Within HSE06, Li<sub>3</sub>SbS<sub>3</sub> (lithium thioantimonate(III)) in No. 33 is found to have an optical dielectric constant of 4.94, a refractive index of 2.22, a refractive index anisotropy (Δn) of 0.194, a reflectance R (hν < E<sub>g</sub>) of 0.144 and an α<sub>e</sub> of 18.7 Å³ per formula unit.
double perovskite NaGdMgWO<sub>6</sub> was studied in r2SCAN and HSE06, where its optical dielectric constant equals 3.82, its phonon contribution to the static permittivity equals 12.5, its refractive index equals 1.96, its refractive index anisotropy (Δn) equals 0.060, its reflectance R (hν < E<sub>g</sub>) equals 0.104 and its α<sub>e</sub> equals 13.4 Å³ per formula unit.